Computed values

Q: What does PET-OMat-S (machine-learned potential) give for the Na_Li defect in layered LiRhO₂ (1-in-13 replacement)?
A: The substitutional energy is 0.63 eV.

Q: What does GGA-PBEsol give for P substituting for N in MgZr3N in Pm-3m (1 in 8)?
A: The substitutional energy is 2.70 eV.

Q: What does MS-PBEl give for the Ta_Ti defect (site 3 of 3) in PbTi₃O₇ in P2₁/m (1-in-12 replacement) (remark: doubtful: it includes the strain energy of another functional's geometry)?
A: The substitutional energy is 1.55 eV.

Task: estimate the r2SCAN+SOC result for Sr substituting for Ba (next to 3 O) in Ba6IrO2 in C2/m (1 in 18) (remark: doubtful: it includes the strain energy of another functional's geometry).
Answer: substitutional energy 0.03 eV

Task: estimate the GGA-PBEsol result for the Ir_Cu defect in Cu₃AsS₄ in P4̄3m (1-in-12 replacement).
Answer: substitutional energy 1.22 eV

Q: What does HSE give for Hg substituting for In in In6GaN7 in R-3 (1 in 12)?
A: The substitutional energy is 3.52 eV.

Q: What does r2SCAN+SOC give for the Ta_Y defect (next to 3 N) in Y₈CN₃ in R3̄m (1-in-32 replacement)?
A: The substitutional energy is 1.75 eV.

Q: What does r2SCAN+D3(BJ)-ATM give for the P_Se defect (next to 4 Hg) in Hg₂ZnSe₃ in P3m1 (1-in-12 replacement)?
A: The substitutional energy is 1.21 eV.

Q: What does HSE give for the Sr_La defect in monoclinic lanthanum tantalate (1-in-4 replacement) (remark: doubtful: it includes the strain energy of another functional's geometry)?
A: The substitutional energy is 4.52 eV.

Task: estimate the vdW-DF result for the Nb_Ta defect in beta-lithium orthotantalate in C2/c (1-in-4 replacement) (remark: doubtful: it includes the strain energy of another functional's geometry).
Answer: substitutional energy 0.74 eV

Task: estimate the vdW-DF-cx result for the N_O defect (next to 1 Fe and 1 Mn) in Sr₃MnFeO₇ in I4mm (1-in-28 replacement) (remark: doubtful: it includes the strain energy of another functional's geometry).
Answer: substitutional energy 3.92 eV

Q: What does HSE give for the Na_K defect in KHS (potassium bisulfide) in R3m (1-in-12 replacement) (remark: doubtful: it includes the strain energy of another functional's geometry)?
A: The substitutional energy is 0.45 eV.